compound  space group  case  method  remark  result
bare (111)-oriented palladium surface  -  ordered monolayer of the phosphonic acid C8H19O3P (R-PO(OH)2 → RPO3H* + ½ H2, R = octyl), 1-molecule cell, 5.09 molecules/nm²  optB88-vdW on rev-vdW-DF2 geometries  not checked against measurements; r2SCAN+rVV10's magnetism here may be an artefact; noisy by about 0.05 eV  work function of the uncoated surface 5.59 eV
bare monoclinic HfO2(001)  -  ordered monolayer of the thiol C7H8S (R-SH → RS* + H*, R = benzyl, H* on a surface anion)  BEEF-vdW on rev-vdW-DF2 geometries  this kind of calculation missed its lab check; at one density or more, includes a rearrangement of the surface  packing density with the lowest energy per molecule (out of 2.53 and 3.79) 2.53 molecules/nm²
4H-SiC  P63mc  Na on Si's site, 4H polytype, quasi-cubic (k) Si site, charge -3  PBEsol (partly with r²SCAN force constants) + T-matrix  not checked against measurements; the defect's scattering is probably a little low; a charged defect's resonance can depend on the cell's size; from a small supercell, whose images affect the defect strongly  lowest resonant phonon-scattering frequency (sharp or broad, from the scattering phase shifts) 5.6 THz
H_O (one H on an O site) in amorphous SnO₂  -  -  hybrid DFT (HSE06)  a learned potential made the glass; not checked against measurements; the RPA puts such levels lower in energy; some of its traps are shallow in r2SCAN, and may ionise in a larger cell; at some sites another trap is over 1 eV lower  standard deviation over sites of the transition level (+1/-1) 0.45 eV; standard deviation over sites of the transition level (+1/-1, after any downhill hop at each charge) 0.50 eV
an In vacancy near the interface of pseudomorphic In0.5Ga0.5As on InP(001)  -  0.8 Å into the InP from interface 1, at a site bonded to 2 As + 2 P, Fermi level at the VBM of In0.5Ga0.5As, against tetragonal In  DFT (r2SCAN)  one site in one model; the defect moves or rebonds away from this site; not checked against measurements  formation energy (charge +3) 3.74 eV; formation energy (charge 0) 3.68 eV
shorted MIM capacitor with a wurtzite Al₀.₆₇Sc₀.₃₃N(0001) dielectric and Pt(111) electrodes  -  8 cation planes thick, ordered alloy with zigzag chains of the rarer cation, fcc Pt strained to fit the film, abrupt single-domain model, with Hf in place of all the outermost cations at its top interface, polarized toward the top interface  RPBE on r²SCAN+rVV10 geometries  not checked against measurements  out-of-plane electric field in the film (negative if it opposes the polarization) -3.1 MV/cm
θ-Al2O3  C2/m  Ga on Al's site next to a vacancy of O, charge +1, spin 1/2, on the Al site with 4 O at a mean 1.77 Å and the O site with 3 Al at a mean 1.83 Å, about Cs symmetry, nucleus: O with 3 Al at 1.76 to 1.83 Å, 3.34 Å from the atom with the most spin, mean of 2 alike  DD-PBE0 on HSE06 geometries  this charge is never the stable one  isotropic ¹⁷O hyperfine coupling a -10.9 MHz; axial ¹⁷O hyperfine coupling b (A∥ = a + 2b) -2.48 MHz; quadrupole coupling eQVzz/h of ¹⁷O 4.31 MHz; net spin on the atom (in its Voronoi cell) 0.021 electrons
cubic copper (Cu)  Fm-3m  cleavage through a sheet of Sn on Cu sites in the (111) plane, Γ_Sn = 9.04 nm⁻² (1 per 2 primitive 2D cells), cell charge q = 0, cleaved between atomic planes spaced by 2.06 Å  r²SCAN+rVV10 on r²SCAN geometries  the same calculation in r2SCAN missed its lab check; the guests by themselves already part the crystal  change in the relaxed work of separation per Sn atom (its segregation energy from the crystal to the new surface, negative if it embrittles) -1.36 eV; relative change in the relaxed work of separation (from the pure crystal's) -52.7 %
short-circuited Ir(111)/Hf₀.₅Zr₀.₅O₂(111)/Ir(111) capacitor with the film in the ferroelectric Pca2_1 phase  -  6 cation planes thick, ordered alloy, fcc Ir strained to fit the film, abrupt single-domain model, polarization counted from cubic fluorite, with 1/2 O added for each outermost cation at its top interface  RPBE on r²SCAN+rVV10 geometries  not checked against measurements; such voltages were far off in lab checks, mostly with the wrong sign  built-in voltage (top electron barrier minus bottom, at zero displacement field) 0.48 V
SiO₂(101) (α-cristobalite, 4.9 single silanols/nm²)  -  band of the bend of OH bonded to Ru and Si (mixed with the rock of CH3 bonded to C; one mode per cell) at the reacting site after the step O-H* + Ru(EtCp)(dmpd) → O-Ru(dmpd)* + EtCpH (dmpd = 2,4-dimethylpentadienyl), slab model with a cell area of 1.6 nm²  r²SCAN+rVV10  not checked against measurements; the product may have lower forms  infrared intensity (per cell, field normal to the surface) 0.1 km/mol
amorphous Si₃N₄ functionalized with NH₂ (4.3/nm²) and NH (4.3/nm²)  -  etch step (*N)3SiF + HF(g) + HF(g) → (*N)2SiF2 + *NH + HF(g) (HF breaking the Si-N back bond, with a second HF as the proton's relay), cleavage of the 1.74 Å bond of the Si initially coordinated by F at 1.61 Å and N at 1.74, 1.74 and 1.75 Å, cell area 1.16 nm²  r²SCAN+rVV10  one patch of a glass that a learned potential made; one site of one small amorphous model; the surface is metastable, as it has a lower form  zero-point correction to the transition-state energy (relative to the separated reactants) 0.18 eV
wurtzite ZnO(10-10) fluorinated to 11.9 F/nm²  -  Cl atom (bonded to Mo) of intact adsorbed MoO2Cl2, surface concentration Γ = 0.75 nm⁻²  r²SCAN+rVV10  the surface is metastable, as it has a lower form; partly dissociated, with a bond stretched by over 18%; at best metastable, as a reacted form is lower; a bond of the surface opens  bond length Cl-Mo 2.27 Å; height above the adsorbate-free surface's top heavy atom 2.2 Å
reaction TaCp2* → Ta(cyclo[CCHCHCHCH])(Cp)* + H* on N-terminated ε-TaN(10-11)  -  -  harmonic transition-state theory on rev-vdW-DF2  this method missed its lab check on barriers; an adsorbate's ring lies on the surface, and has nearly left its metal; the barrier may be too low, as DFT didn't follow the whole path; the barrier may be far too high, as the path may not begin at the reactant's lowest pose  log10 of the backward rate constant in s⁻¹ (300 °C, per site at unit coverages) -2.0
a-InGaZnO₄  -  Ga atom (bonded to 5 O; 3.97 Å from the defect) at an O vacancy (charge +2; the missing O was bonded to 2 Ga and 1 Zn; nearest metals Zn at 2.1 Å, Ga at 2.4 Å, Zn at 2.9 Å, Ga at 2.9 Å and In at 3.1 Å)  LAK on r²SCAN geometries  such values missed their lab check; a learned potential made the glass  quadrupole coupling C_Q of ⁷¹Ga -23.0 MHz
the reaction Mo(NH2)(CO)5* → Mo(NH2)(CO)4* + CO* on Mo/N-terminated β-Mo2N(001)  -  -  harmonic transition-state theory on RPBE//rev-vdW-DF2  only an estimate, as no saddle converged  log10 of the forward rate constant in s⁻¹ (200 °C) 11.7; log10 of the forward rate constant in s⁻¹ (300 °C) 11.9; log10 of the forward rate constant in s⁻¹ (400 °C) 12.0
pristine p(2×2)-reconstructed Ge(100) with buckled dimers  -  Al atom (in C2H6Al; bonded to 2 C, and to 2 Ge of the surface) of the adsorbed product of the step AlMe3 → AlMe2* + Me*, surface concentration Γ = 0.78 nm⁻²  HSE06 ΔSCF on r²SCAN+rVV10 geometries  not checked against measurements; the product may have lower forms  core-level Al 2p3/2 binding-energy shift (relative to Al bonded to 3 C in gaseous AlMe3) -2.13 eV